First-principles data

crystal & symmetry & theory & result \\
\hline
BiRhY & Pnma & r²SCAN & nearest neighbours (Rh–Bi) 2.70 Å; nearest neighbours (Y–Rh) 3.01 Å \\
CoCuBrCl₃ & P1 & r2SCAN+U+rVV10 & nearest neighbours (Cu–Cl) 2.24 Å; nearest neighbours (Co–Cl) 2.28 Å; nearest neighbours (Cu–Br) 2.39 Å \\
Ga₂Y₅ & C2/c & r²SCAN & nearest neighbours (Y–Ga) 2.95 Å \\
Al8Ge & I4/mmm & r²SCAN & nearest neighbours (Al–Al) 2.80 Å; nearest neighbours (Al–Ge) 2.84 Å \\
AlZnPd₆ & P4/mmm & r²SCAN & nearest neighbours (Pd–Al) 2.72 Å; nearest neighbours (Pd–Pd) 2.72 Å; nearest neighbours (Pd–Zn) 2.74 Å \\
AuMnAg₂Cl₈ & P-1 & r2SCAN+U & nearest neighbours (Mn–Cl) 2.28 Å; nearest neighbours (Au–Cl) 2.33 Å; nearest neighbours (Ag–Cl) 2.60 Å \\
YSc5Al3 & P63/mcm & r²SCAN & nearest neighbours (Sc–Al) 2.80 Å; nearest neighbours (Sc–Sc) 3.14 Å; nearest neighbours (Y–Y) 3.14 Å \\
HfScY₂As₄ & P2/m & r²SCAN & nearest neighbours (Hf–As) 2.74 Å; nearest neighbours (Sc–As) 2.75 Å; nearest neighbours (Y–As) 2.87 Å \\
K7NbP4 & Pmn21 & r2SCAN+rVV10 & nearest neighbours (Nb–P) 2.40 Å; nearest neighbours (K–P) 3.08 Å; nearest neighbours (K–K) 3.17 Å \\
Ba2AgAu4In3 & P-4m2 & r²SCAN & nearest neighbours (Au–In) 2.76 Å; nearest neighbours (Ag–Au) 2.82 Å; nearest neighbours (Ba–Au) 3.68 Å \\
AlRu₄Hf₅ & P4/mmm & r²SCAN & nearest neighbours (Hf–Ru) 2.77 Å; nearest neighbours (Hf–Al) 2.89 Å \\
Ni₂MgLa₃ & P4/mmm & r²SCAN & nearest neighbours (La–Ni) 2.99 Å; nearest neighbours (La–Mg) 3.57 Å \\